Simulation summary

We ran r²SCAN on La2Au2AlInGa4 (#25) and found that its enthalpy of formation is -0.72 eV per atom. When intermetallic Hf4CoGa3 (#25) is calculated with BEEF-vdW (remark: doubtful: it includes the strain energy of another functional's geometry), the enthalpy of formation is -0.42 eV per atom. When hafnium gallium carbide (Hf3GaC) (#221) is calculated with RPA@PBEsol (remark: doubtful: it includes the strain energy of another functional's geometry), the enthalpy of formation is -0.48 eV per atom. We ran GGA-PBEsol on cesium sodium zinc sulfide (CsNaZnS2) (#15) and found that its enthalpy of formation is -1.05 eV per atom. When intermetallic RuCo4Ir3 (#47) is calculated with LDA (remark: doubtful: it includes the strain energy of another functional's geometry), the enthalpy of formation is 0.04 eV per atom. When Y5Se4S (#139) is calculated with HSE06 (remark: doubtful: it includes the strain energy of another functional's geometry), the enthalpy of formation is -2.02 eV per atom. We ran GGA-PBEsol on intermetallic HoGa2 (#227) and found that its enthalpy of formation is -0.53 eV per atom. When intermetallic TaTiCoIn (#99) is calculated with r²SCAN (remark: doubtful: it includes the strain energy of another functional's geometry), the enthalpy of formation is -0.14 eV per atom. We ran HSE06 on Mg4ScSe5 (I4/mmm) (remark: doubtful: it includes the strain energy of another functional's geometry) and found that its enthalpy of formation is -1.44 eV per atom. When Ba3RuFe2O9 (P-3m1) is calculated with r²SCAN (remark: doubtful: it includes the strain energy of another functional's geometry), the enthalpy of formation is -2.12 eV per atom. We ran SevenNet-0 (machine-learned potential) on mercury magnesium sulfide (Hg2Mg5S7) (#119) and found that its enthalpy of formation is -1.04 eV per atom. We ran r²SCAN on GeSb2Te4 (#119) and found that its enthalpy of formation is 0.01 eV per atom. Measurements on GeSb2Te4 (phase not stated) find a formation enthalpy of -92 kJ/mol. When MnGaSbS (#160) is calculated with HSE06 (remark: not the ground state), the enthalpy of formation is -0.60 eV per atom. When C15b MgLuNi4 is calculated with LDA, the enthalpy of formation is -0.45 eV per atom. We ran MACE-MPA-0 (machine-learned potential) on intermetallic Au6CuAl2 (#12) and found that its enthalpy of formation is -0.20 eV per atom. We ran GGA-PBEsol on intermetallic Zn6GaAl (#38) and found that its enthalpy of formation is 0.03 eV per atom. When LiZnGe (P63/mmc) is calculated with optB88-vdW, the enthalpy of formation is -0.22 eV per atom. We ran PET-MAD-S 1.6 (machine-learned potential) on intermetallic La4Ag5Au (#38) and found that its enthalpy of formation is -0.37 eV per atom. When intermetallic ScIr2In (#225) is calculated with RPA@PBEsol (remark: doubtful: it includes the strain energy of another functional's geometry), the enthalpy of formation is -0.70 eV per atom. When Ca2CrAs3 (P-1) is calculated with LDA, the enthalpy of formation is -0.73 eV per atom. When intermetallic MnNi2 (#71) is calculated with RPA@PBEsol (remark: not the ground state; doubtful: it includes the strain energy of another functional's geometry), the enthalpy of formation is 0.02 eV per atom. When Ta6Sn2As (P-62m) is calculated with HSE06, the enthalpy of formation is -0.16 eV per atom. When molybdenum tungsten nickel silicide (MoW3NiSi7) (#25) is calculated with r²SCAN, the enthalpy of formation is 0.17 eV per atom. When calcium iridium aluminum oxide (CaIrAlO6) (#163) is calculated with MS2 (remark: doubtful: it includes the strain energy of another functional's geometry), the enthalpy of formation is -1.89 eV per atom. We ran PET-MAD-S 1.6 (machine-learned potential) on intermetallic Ti2Pd3Au4 (#12) and found that its enthalpy of formation is -0.47 eV per atom. When intermetallic BaZnPbGa2 (#44) is calculated with HSE06, the enthalpy of formation is -0.38 eV per atom. We ran PBEsol+D3(BJ) on Rb4Mg2SnSi (Amm2) and found that its enthalpy of formation is -0.13 eV per atom. When cobalt aluminum chloride (CoAlCl6) (#12) is calculated with optB88-vdW, the enthalpy of formation is -1.55 eV per atom. When MgGaAlSe3Te (#1) is calculated with PET-MAD-S 1.6 (machine-learned potential), the enthalpy of formation is -0.95 eV per atom. When intermetallic Mg3La3CoPd2 (#189) is calculated with HSE06 (remark: doubtful: it includes the strain energy of another functional's geometry), the enthalpy of formation is -0.42 eV per atom. When uranium silver phosphide (UAgP2) (#139) is calculated with GGA-PBEsol, the enthalpy of formation is -0.53 eV per atom. When aluminum ruthenium nickel carbide (AlRuNi2C) (#123) is calculated with GGA-PBEsol, the enthalpy of formation is -0.22 eV per atom.